Task: estimate the r2SCAN+U result for Ag2CuFeO4 (100) (#10) (remark: may be polar).
Answer: specific surface energy 1.5 J/m^2